Within r2SCAN with semicore states, a Ga atom (bonded to 4 O at 1.79 to 1.89 Å) in amorphous In-Ga oxide (In:Ga = 1:5) (defect-free, quenched sample 4) (remark: such values missed their lab check; a learned potential made the glass) is found to have a quadrupole coupling C_Q of ⁷¹Ga of 21.0 MHz.
A Ga atom (bonded to 4 O; 3.79 Å from the defect) at interstitial H (charge +1; as a hydroxyl; nearest metals Ga at 2.3 Å, Ga at 2.6 Å, Ga at 2.7 Å, Ga at 3.1 Å and Ga at 3.3 Å) in Ga-Zn-O in the amorphous phase (Ga:Zn at. ratio 2:1) was studied in r2SCAN (remark: such values missed their lab check; a learned potential made the glass; includes a lasting rearrangement of the glass), where its quadrupole coupling C_Q of ⁷¹Ga equals -15.6 MHz and its field-gradient asymmetry η equals 0.57.
A Ga atom (with a share of the trapped electrons; neighbours O at 1.89, 1.93 and 1.98 Å; nearest metal Ga at 2.54 Å; 1.55 Å from the defect) at an O vacancy (charge 0; the missing O was bonded to 2 Ga and 1 Zn; nearest metals Ga at 1.5 Å, Ga at 1.7 Å, Zn at 2.5 Å, Ga at 3.5 Å and Ga at 3.8 Å) in Ga-Zn-O in the amorphous phase (Ga:Zn at. ratio 1:1) was studied in HSE06 on r2SCAN geometries (remark: such values missed their lab check; a learned potential made the glass), where its quadrupole coupling C_Q of ⁷¹Ga equals 27.1 MHz and its field-gradient asymmetry η equals 0.76.
Within r2SCAN, a Ga atom (bonded to 5 O; 3.25 Å from the defect) at interstitial H (charge -1; as H on metal; nearest metals Ga at 1.6 Å, Ga at 2.5 Å, Ga at 3.0 Å, Ga at 3.2 Å and Ga at 3.3 Å) in amorphous Ga2O3 (remark: such values missed their lab check; a learned potential made the glass; usually not the lowest form at this charge; includes a lasting rearrangement of the glass) is found to have a quadrupole coupling C_Q of ⁷¹Ga of 14.5 MHz and a field-gradient asymmetry η of 0.67.
A Ga atom (bonded to 4 O; 3.15 Å from the defect) at an O vacancy with two H 2.1 and 4.1 Å away (charge +2; as one H on metal and a hydroxyl; the missing O was bonded to 1 In and 2 Ga; the metals nearest to the vacant site are Ga at 2.4 Å, In at 2.5 Å, Ga at 2.6 Å, In at 3.2 Å and In at 3.3 Å) in amorphous phase of In-Ga-Zn-O with 3:2:1 cation stoichiometry was studied in HSE06 on r2SCAN geometries (remark: such values missed their lab check; a learned potential made the glass), where its quadrupole coupling C_Q of ⁷¹Ga equals 27.2 MHz.
A Ga atom (bonded to 5 O; 3.99 Å from the defect) at interstitial H (charge -1; as a hydroxyl; nearest metals Ga at 2.4 Å, Ga at 2.5 Å, Ga at 2.9 Å, Ga at 3.0 Å and Ga at 3.2 Å) in Ga-Zn-O in the amorphous phase (Ga:Zn at. ratio 5:1) was studied in HSE06 on r2SCAN geometries (remark: such values missed their lab check; a learned potential made the glass; metals trap two of the electrons; includes a lasting rearrangement of the glass), where its quadrupole coupling C_Q of ⁷¹Ga equals -17.5 MHz.
Within r2SCAN with semicore states, a Ga atom (bonded to 5 O at 1.89 to 2.19 Å) in In-Ga-O in the amorphous phase (In:Ga at. ratio 1:1) (non-defective cell, melt-quench realization 8) (remark: such values missed their lab check; a learned potential made the glass) is found to have a quadrupole coupling C_Q of ⁷¹Ga of -22.3 MHz.
A Ga atom (bonded to 4 O; to 5 O without the defect; 2.97 Å from the defect) at an O vacancy (charge +2; the missing O was bonded to 1 In and 2 Ga; nearest metals In at 2.1 Å, Ga at 2.2 Å, Ga at 2.4 Å, Ga at 3.0 Å and Ga at 3.7 Å) in In-Ga-O in the amorphous phase (In:Ga at. ratio 1:2) was studied in r2SCAN (remark: such values missed their lab check; a learned potential made the glass; includes a lasting rearrangement of the glass), where its quadrupole coupling C_Q of ⁷¹Ga equals -16.4 MHz and its field-gradient asymmetry η equals 0.64.
Within HSE06 on r2SCAN geometries, a Ga atom (bonded to 4 O; to 5 O without the defect; 3.47 Å from the defect) at interstitial H (charge -1; as a hydroxyl; nearest metals Ga at 2.4 Å, Ga at 2.6 Å, Zn at 2.7 Å, Ga at 2.8 Å and In at 3.0 Å) in amorphous phase of In-Ga-Zn-O with 1:4:1 cation stoichiometry (remark: such values missed their lab check; a learned potential made the glass; it may ionize in a larger cell; metals trap two of the electrons, and in HSE06 such forms are almost never as stable as charge +1) is found to have a quadrupole coupling C_Q of ⁷¹Ga of 23.1 MHz.
Within LAK on r2SCAN geometries, a Ga atom (bonded to 4 O; 3.85 Å from the defect) at an O vacancy (charge 0; the missing O was bonded to 2 In, 1 Ga and 1 Zn; nearest metals In at 1.9 Å, Ga at 2.2 Å, Zn at 2.4 Å, In at 2.8 Å and Ga at 3.5 Å) in amorphous phase of In-Ga-Zn-O with 2:3:1 cation stoichiometry (remark: such values missed their lab check; a learned potential made the glass) is found to have a quadrupole coupling C_Q of ⁷¹Ga of -15.8 MHz.
Within LAK on r2SCAN geometries, a Ga atom (bonded to 4 O; 3.29 Å from the defect) at interstitial H (charge +1; as a hydroxyl; nearest metals Zn at 2.5 Å, Ga at 2.5 Å, Zn at 2.6 Å, Zn at 2.9 Å and Zn at 3.1 Å) in amorphous Ga-Zn oxide (Ga:Zn = 1:2) (remark: such values missed their lab check; a learned potential made the glass; the sign means little, as η is near 1) is found to have a quadrupole coupling C_Q of ⁷¹Ga of 5.5 MHz.
A Ga atom (bonded to 4 O; 3.11 Å from the defect) at interstitial H (charge -1; as H on metal; nearest metals In at 1.8 Å, Zn at 2.5 Å, Ga at 2.9 Å, In at 3.1 Å and Ga at 3.1 Å) in amorphous InGaZnO4 (cooled at 3 K/ps) was studied in r2SCAN (remark: such values missed their lab check; a learned potential made the glass; usually not the lowest form at this charge; includes a lasting rearrangement of the glass; the sign means little, as η is near 1), where its quadrupole coupling C_Q of ⁷¹Ga equals -13.1 MHz and its field-gradient asymmetry η equals 0.95.
A Ga atom (bonded to 5 O; 3.98 Å from the defect) at an O vacancy (charge 0; the missing O was bonded to 3 In and 1 Ga; nearest metals In at 2.0 Å, In at 2.1 Å, In at 2.1 Å, Ga at 2.3 Å and Ga at 4.0 Å) in In-Ga-O in the amorphous phase (In:Ga at. ratio 2:1) was studied in HSE06 on r2SCAN geometries (remark: such values missed their lab check; a learned potential made the glass; it may ionize in a larger cell), where its quadrupole coupling C_Q of ⁷¹Ga equals 16.1 MHz.
A Ga atom (bonded to 4 O; to 5 O without the defect; 2.68 Å from the defect) at interstitial H (charge +1; as a hydroxyl; nearest metals Ga at 2.5 Å, In at 2.5 Å, Ga at 2.7 Å, In at 2.7 Å and Ga at 3.0 Å) in In-Ga-O in the amorphous phase (In:Ga at. ratio 3:1) was studied in HSE06 on r2SCAN geometries (remark: such values missed their lab check; a learned potential made the glass; includes a lasting rearrangement of the glass), where its quadrupole coupling C_Q of ⁷¹Ga equals 20.1 MHz.
A Ga atom (bonded to 4 O at 1.80 to 1.86 Å) (the higher in coupling of 2 such) in amorphous phase of In-Ga-Zn-O with 1:3:2 cation stoichiometry (non-defective cell, melt-quench realization 6) was studied in r2SCAN with semicore states (remark: such values missed their lab check; a learned potential made the glass), where its quadrupole coupling C_Q of ⁷¹Ga equals 8.1 MHz.
A Ga atom (bonded to 5 O; to 4 O without the defect; 3.41 Å from the defect) at interstitial H (charge -1; as a hydroxyl; nearest metals Zn at 2.4 Å, Ga at 2.5 Å, Ga at 2.5 Å, Ga at 2.6 Å and Zn at 3.3 Å) in amorphous In-Ga-Zn oxide (In:Ga:Zn = 2:1:3) was studied in LAK on r2SCAN geometries (remark: such values missed their lab check; a learned potential made the glass; metals trap two of the electrons, and in HSE06 such forms are almost never as stable as charge +1; includes a lasting rearrangement of the glass), where its quadrupole coupling C_Q of ⁷¹Ga equals 16.0 MHz.